Simulation summary

We ran r2SCAN+rVV10 on r2SCAN geometries on a single interstitial Co atom in a-MgAl2O4 (charge 0, mean over cells) (remark: not checked against measurements; a learned potential made the glass; charge or spin leaves the guest in some cells) and found that its barrier to migrate 10 Å from its lowest site is 2.21 eV.
We ran r2SCAN+rVV10 on HfO2, polar orthorhombic Pca21 structure, O sublattice 3.12% vacant with no charge compensation ((111) film at +2% biaxial strain, Hf32O62 cell, uniform polarization reversal through the tetragonal structure) (remark: this method missed its lab check; the tetragonal structure is distorted; real films switch at far lower fields) and found that its intrinsic coercive field from the path's steepest slope (forward) is 14.9 MV/cm and its intrinsic coercive field from the path's steepest slope (backward) is 16.0 MV/cm.
When an intermediate along the protonolysis pathway Rh(CH2CHCH2)(CO)2(g) + PH3(g) → Rh(PH2)(CO)2(g) + CH3CHCH2(g) (singlet, whose only reacting bonds are the old Rh-C and the new Rh-P) is calculated with ωB97X-D3(BJ), the H-C distance (bond that the reaction forms) is 2.50 Å and the H-C Mayer bond order (bond that the reaction forms) is 0.04.
When an α-In2Se3-type monolayer of AlGaSe2Te (Se-Al-Te-Ga-Se from the bottom) (the polar form is the one with its fourfold metal below, in a form that is polar, but stacked as AbBaC, on the polar form's lattice) is calculated with r²SCAN (remark: not checked against measurements; the gap closes away from the polar form, so it's sensitive to the k-mesh; the polar form is unstable), the energy relative to the polar form is -19.66 meV per 5-atom cell.
When an ordered monolayer of the amine C12H27N (R-NH2 → RNH2*, R = dodecyl) on bare (10-10)-oriented GaN surface (2.43 molecules per nm², 2 per cell) is calculated with optB88-vdW on rev-vdW-DF2 geometries (remark: this kind of calculation missed its lab check; such changes were mostly too negative; protons moved, so the layer isn't quite the equation's product), the change in work function on coating (the step in the vacuum level, with no band bending) is -0.88 eV.
When a substitutional Ag impurity at the Al site (Ag(Al)) in sapphire (alumina) (charge 0, spin 1, about C3 symmetry, nucleus: Al with 6 O at 1.86 to 1.99 Å, 2.72 Å from the atom with the most spin) is calculated with r2SCAN on HSE06 geometries (remark: the isotropic part lacks core polarization), the isotropic ²⁷Al hyperfine coupling a is -4.92 MHz and the axial ²⁷Al hyperfine coupling b (A∥ = a + 2b) is 0.46 MHz.
We ran CCSD(T) with measured sublimation enthalpies and rev-vdW-DF2's formation energy of the solid on the reaction NiCp(NO)(g) + 4 SiH3Cl(g) → NiSi2(s) + 1/3 CpH(g) + 2 SiCl2(g) + 2/3 C2H2(g) + HCN(g) + CO(g) + 19/3 H2(g) and found that its reaction enthalpy at 298 K is 2.05 eV.
When the gas-phase dissociation Sc(NH2)(NEtMe)2⁻ → Sc(NH2)(NEtMe) + NEtMe⁻ is calculated with ωB97M-V//ωB97X-D3(BJ) (remark: not checked against measurements), the dissociation energy at 0 K is 3.26 eV.
We ran HSE06 ΔSCF on r2SCAN+rVV10 geometries on a C atom (in a molecule with no bond to the surface; bonded to 3 H and C; one of 8 alike) of intact adsorbed Hf(NEt2)4 on Si3N4(0001) (β phase, NH2: 6.0 nm⁻², NH: 6.0 nm⁻²) (coverage 0.67 per nm²) (remark: its lab check passed, but had no case like this) and found that its core-level C 1s binding energy (from the vacuum level of the adsorbate-free surface, calibrated to one measured line) is 289.18 eV.
When the product complex for the gas-phase protonolysis reaction InFI2 + HI → InI3 + HF (singlet) is calculated with PBE0-D3(BJ)//ωB97X-D3(BJ) (remark: not checked against measurements), the enthalpy at 298 K relative to the separated reactants is -115.8 kJ/mol.
We ran GGA-PBEsol on an ordered alloy formed by replacing 1 out of every 16 Mo atoms with W in molybdenum (Mo) [Im-3m, cubic] (neutral Mo15W cell of symmetry Pm-3m) and found that its mean lattice constant a (of the host's cell) is 3.132 Å.
We ran r²SCAN on an O atom (neighbours Ga at 1.89 Å (which has 4 O), Ga at 1.92 Å (4 O), Ga at 1.93 Å (5 O); 2.17 Å from the defect) at an O vacancy holding one H (charge +1; as H on metal; the missing O was bonded to 3 Ga; nearest metals Ga at 1.9 Å, Ga at 2.0 Å, Ga at 2.4 Å, Ga at 2.8 Å and Ga at 3.6 Å) in am-Ga2O3 (remark: not checked against measurements; a learned potential made the glass; without the cell's charged background, about 0.2 eV higher per unit of positive charge; with the core hole its sign may differ) and found that its initial-state O 1s binding-energy shift (relative to its element's mean in the defect-free film) is 0.46 eV and its initial-state O 1s binding-energy shift (relative to the same atom without the defect) is 1.00 eV.
When an O vacancy near the interface of SiO2 on Si3N4 (model 2) (4.2 Å into the amorphous SiO2 from interface 1, at a site bonded to 2 Si) is calculated with r²SCAN (remark: one site in one model; one charge is only metastable; the same calculation in HSE06 missed its lab check), the transition level above valence band of amorphous Si3N4 (+2/0) is -1.13 eV and the transition level above valence band of amorphous Si3N4 (+1/0) is -2.78 eV.
When Si-Si oxidation in the SiF3-SiH2F silicon cluster model by H2O2(aq) (3 further explicit waters, etchant at 1 mol/L, multistep oxidation) is calculated with ωB97M-V/C-PCM//B3LYP-D4 (remark: this method missed its lab check), the Gibbs energy barrier at 25 °C (largest rise from the reactants or any minimum reached first) is 47.2 kJ/mol and the log10 of the Eyring rate per bond in s⁻¹ (25 °C, 1 mol/L of etchant) is 4.5.
When the band of the O-H stretch of weakly hydrogen-bonded OH bonded to Si (the higher in wavenumber of 2 such; 2 modes per cell) at the reacting site before the step O-H* + SiH3(NiPr2) → O-SiH3* + HNiPr2 on alpha-cristobalite SiO2 (101) surface carrying 4.9 × 10¹⁴ single silanols/cm² (1.6 nm² cell) is calculated with r2SCAN+rVV10, the mean length of the stretching bonds is 0.964 Å, the Cartesian force constant between the bond's two atoms (along the bond) is 48.9 eV/Å² and the hydrogen-bond length from H to O is 2.55 Å.
When a C atom (in a molecule with no bond to the surface; bonded to 2 H and 2 C; one of 2 alike) of intact adsorbed Ru(EtCp)2 on H_fcc/Ru(0001) at θ_H = 1 (coverage 0.99 per nm²) is calculated with RPBE ΔSCF on r2SCAN+rVV10 geometries (remark: not checked against measurements), the core-level C 1s binding-energy shift (relative to C bonded to 2 H and 2 C in gaseous Ru(EtCp)2, after adding the adsorbate-free surface's work function) is -1.03 eV.
We ran r²SCAN on a Zn atom (bonded to 4 O; 3.90 Å from the defect) at an O vacancy (charge 0; the missing O was bonded to 2 In and 2 Zn; nearest metals In at 1.9 Å, In at 1.9 Å, Zn at 2.2 Å, Zn at 2.3 Å and Ga at 3.4 Å) in amorphous InGaZnO4 (cooled at 3 K/ps) (remark: not checked against measurements; a learned potential made the glass; with the core hole its sign may differ) and found that its initial-state Zn 1s binding-energy shift (relative to its element's mean in the defect-free film) is 0.03 eV and its initial-state Zn 1s binding-energy shift (relative to the same atom without the defect) is -0.23 eV.
When a Ga atom (bonded to 4 O at 1.83 to 1.90 Å) in In-Ga-Zn oxide (amorphous, 3:2:1 metal atomic ratio) (defect-free, quenched sample 3) is calculated with r2SCAN with semicore states (remark: such values missed their lab check; a learned potential made the glass), the quadrupole coupling C_Q of ⁷¹Ga is -19.7 MHz.
When a vacancy of Hf in HfZrO4 [Pc] (net spin 0 μB at charge -2 and 1 μB at charge -3, in a metastable form at charge -3) is calculated with HSE (remark: a lower electronic state was found; one charge is never the lowest (negative U); one vibration describes it poorly; the host also self-traps holes; such barriers missed their lab check, and real ones can be far lower), the classical capture barrier from the configuration-coordinate curves (hole capture at charge -3) is 0.39 eV.
We ran r2SCAN+rVV10//rev-vdW-DF2 on the elementary step H2O* → OH* + H* on EtCp-covered Ir(211) (1.6 EtCp nm⁻²) (1.82 nm² cell) (remark: the same calculation in rev-vdW-DF2 missed its lab check on clean surfaces' barriers; any barrier to entering the layer is left out) and found that its energy of the transition state relative to the gas-phase reactant is -0.23 eV.
We ran r²SCAN on C on O's site next to Sc on Hf's site in HfO2 [Pca21] (charge +3, at a 3-fold site of O, C1 symmetry, atom: the defect's C, with 2 O, 1 Hf and 1 Sc as neighbours) and found that its on-site force constant (stiffest axis, with all other atoms held) is 52.9 eV/Å², its on-site force constant (middle axis, with all other atoms held) is 40.5 eV/Å² and its on-site force constant (softest axis, with all other atoms held) is 13.9 eV/Å².
When an isolated [110] wire in vacuum, 0.56 nm in diameter, of osmium monosilicide (OsSi) [Pm-3m, cubic] (8 atoms per repeat, as Os4Si4) is calculated with RPBE on rescaled r2SCAN geometries (remark: this method missed its lab check on elements' work functions), the work function is 4.77 eV.
We ran harmonic transition-state theory on optB88-vdW//rev-vdW-DF2 on the reaction Hf(NH2)F2* + H* → Hf(NH2)F* + HF* on Hf/N-terminated HfN(100) (remark: the same calculation in rev-vdW-DF2 missed its lab check on barriers; freeing the products takes more than this barrier; only an estimate, as no saddle converged; a reactant or product has no intact minimum) and found that its log10 of the forward rate constant in s⁻¹ (200 °C, per site at unit coverages) is -17.4, its log10 of the forward rate constant in s⁻¹ (300 °C, per site at unit coverages) is -12.1 and its log10 of the forward rate constant in s⁻¹ (400 °C, per site at unit coverages) is -8.4.
We ran r2SCAN+rVV10 on Zn_4 on clean Si(100)-p(2×2) with buckled dimers (unreacted with the surface) (remark: this method missed its lab check) and found that its energy of the heaped or upright form less the flat-lying form is 0.77 eV.